Calculated properties

formula	space group	system	method	min. optical phonon freq. at Γ (imag. as negative) [1/cm]
GeHf<sub>5</sub>N<sub>8</sub>	I-4	-	PET-OMat-S (machine-learned potential)	69.96
orthorhombic ruthenium ditelluride	-	uniaxially strained by +2.4% along [100]	PET-MAD-S 1.6 (machine-learned potential)	102.8
RhNi5Al6	P4/mmm	-	MACE-MPA-0 (machine-learned potential)	72.59
Co3NiFe4	Im-3m	-	EAM (force field)	75.05
In<sub>4</sub>AlBAs<sub>6</sub>	C222	-	PET-OMAD-S (machine-learned potential)	48.61
Mg<sub>2</sub>CdZnTe<sub>4</sub>	P3m1	-	PET-OMAD-S+D3(BJ) (machine-learned potential)	24.74
rutile-type zirconia	P4<sub>2</sub>/mnm	-	GGA-PBEsol	114.5
ordered HgS<sub>0.5</sub>Te<sub>0.5</sub>	P4/mmm	keeping the Eu<sub>2</sub>STe lattice	r²SCAN	-102.1
YbMg<sub>2</sub>SbBi	P3m1	uniaxially strained by -1.5% along [0001]	SevenNet-l3i5 (machine-learned potential)	52.46
Ca<sub>2</sub>AuAs	Fm-3m	ε<sub>biax</sub> = -1.5% in the (110) plane	GGA-PBE	59.58
ordered Ta<sub>0.5</sub>Nb<sub>0.5</sub>N	P-6	-	MACE-MPA-0 (machine-learned potential)	-41.79
TiAl<sub>2</sub>	Fm-3m	keeping the PtAl<sub>2</sub> lattice	r²SCAN	299.9
LiBiF<sub>4</sub>	R-3m	-	PET-MAD-S 1.6+D3(BJ) (machine-learned potential)	-199.9
AgLu<sub>2</sub>Ge<sub>2</sub>	P4/mbm	-	PET-OMat-S (machine-learned potential)	32.53
CuPt-ordered InP<sub>0.5</sub>As<sub>0.5</sub>	-	-	PET-OMAD-S (machine-learned potential)	47.37
anti-CdI2-type dititanium oxide	-	ε<sub>biax</sub> = -4.5% in the (0001) plane	PET-OMAD-S (machine-learned potential)	193.5